{"compound": "TaNbPt2Zn8", "space_group": "C2/m", "method": "PBEsol", "density of states within about 0.4 eV of the Fermi level [states/eV per atom]": 0.562}